DFT-r2SCAN gives a free-standing 1.07 nm thick (11-20) film of Al3Ir [P63/mmc, #194] (5-layer slab) a relaxed interlayer distance between layers 1 and 2 from the top of 2.151 Å, a relaxed interlayer distance between layers 2 and 3 from the top of 2.153 Å and a relaxed interlayer distance between layers 3 and 4 from the top of 2.153 Å. rev-vdW-DF2 gives subsurface interstitial F under the Mo(100) surface (the most weakly bound atom of an adsorbed layer of 10.1 F atoms/nm² (8 per cell), with the others left on the surface, most stable site 2.15 to 4.3 Å deep) (remark: this method missed its lab check on pure metals) an E_rel with respect to F_ads of 5.53 eV.